Computed values

| Compound | Symmetry | Case | Functional | Remark | Highest phonon wavenumber at q = 0 (without LO–TO splitting) [1/cm] |
|---|---|---|---|---|---|
| monoclinic Bi$_3$SbS$_3$Te$_3$ | Pm | -2.4% [010] uniaxial strain, lateral dimensions fixed | SevenNet-0+D3(BJ) (machine-learned potential) | without LO-TO splitting | 219 |
| tetragonal Rb$_2$Cd$_2$F$_4$BrCl | I4mm | under 1 GPa pressure | PBEsol | without LO-TO splitting | 424 |
| trigonal NbMoS$_3$Se | P3m1 | uniaxial strain ε = -1.5% along [11-20] | GFN1-xTB (tight binding) | doubtful: it relaxed to a cell whose proportions differ from the given one's by over 8%; without LO-TO splitting | 367 |
| cubic TiNbV$_4$ | F-43m | - | SevenNet-0 (machine-learned potential) | without LO-TO splitting | 167 |